Calculated properties

crystal; space group; case; theory; remark; result
reaction Ru(cymene)(tmm)(g) + 2 (CH3)3CNH2(g) → Ru(s) + 10 C2H4(g) + 2 HCN(g); -; cymene: p-cymene, tmm: trimethylenemethane; r2SCAN+rVV10//rev-vdW-DF2; this method missed its lab check, putting depositions too far uphill; "reaction energy from total electronic energies 11.40 eV; reaction free energy at 200 °C with each gas at 1 bar 3.35 eV; reaction free energy at 300 °C with each gas at 1 bar 1.86 eV; reaction free energy at 400 °C with each gas at 1 bar 0.40 eV"
gas-phase electron-impact dissociative ionization CHBrI₂ + e⁻ → H⁺ + CBrI₂ + 2e⁻; -; -; PBE0-D3(BJ)//ωB97X-D3(BJ); -; minimum energy thermochemically required for the reaction at 0 K 17.36 eV
full-Heusler Ni₂HfSn; -; -; PBEsol + Boltzmann transport with electron-phonon scattering; the same calculation in r2SCAN missed its lab check; "phonon-limited electrical resistivity at 295 K 38.1 μΩ-cm; λ_mfp at 295 K, from ρλ/ρe-ph 3.48 nm"
bare W(110) versus methylated amorphous SiO₂ (a model of SiOCH), with 2.8 Si-CH₃ and 1.4 OH per nm²; -; "initial uptake of bis(ethylcyclopentadienyl)ruthenium after the inhibitor aniline (100 Pa; a layer with a one-molecule gap in each cell wherever it stays), under 10 Pa of precursor"; transition-state theory on r2SCAN+rVV10 (no better than guessing on published processes); "this method missed its lab check on sticking probabilities; first steps on ideal surfaces, not a film's selectivity; one patch of a glass that a learned potential made; the limits are for a further step that takes 1 s or no time; the slab may have a lower form; this approach missed its lab check on selectivity; uptake on SiOCH is rough; uptake on W(110) may be too high"; "lower limit of log_10[R_uptake(W(110))/R_uptake(SiOCH)] at 150 °C 18.8; upper bound for the uptake rate on W(110) relative to that on SiOCH, as log10, at 150 °C 22.8"
alpha-Al2O3; R-3c; Cr on Al's site, net spin 3 μB at charge 0 and 4 μB at charge -1; DFT (r2SCAN); such values missed their lab check; "energy released on relaxing charge state 0 from the equilibrium geometry of charge state -1 to its own 1.54 eV; electron–phonon coupling strength (Huang–Rhys factor) in charge state 0, from the geometry of charge state -1 22; effective phonon energy at charge 0, 0/-1 configuration coordinate 63 meV; energy released on relaxing charge state -1 from the equilibrium geometry of charge state 0 to its own 1.55 eV; electron–phonon coupling strength (Huang–Rhys factor) in charge state -1, from the geometry of charge state 0 23; effective phonon energy at charge -1, 0/-1 configuration coordinate 58 meV"
bare RuAl(110); -; "surface Ru atom (bonded to 6 Al and 4 Ru, and to Cl of the adsorbate; 0.1 Å above the adsorbate-free surface's top heavy atom) beside intact adsorbed HCl, coverage 1.00 per nm²"; PBEsol ΔSCF on r2SCAN+rVV10 geometries; "its lab check passed, but had no case like this; at best metastable, as a reacted form is lower"; Ru 3d5/2 CLS relative to the substrate component 0.07 eV
HfSiTe; P4/nmm; r2SCAN structure; DFT (r2SCAN); without dispersion, so weakly bound layers or chains may lie too far apart; mean Fermi velocity vF 7.87 ×10⁵ m/s
pristine AlN(10-10); -; ordered monolayer of the thiol C18H38S (R-SH → RS* + H*, R = octadecyl, H* on a surface anion); BEEF-vdW on rev-vdW-DF2 geometries; this kind of calculation missed its lab check; energetically most favorable coverage on a per-molecule basis (out of 2.59, 3.24 and 4.32) 3.24 molecules/nm²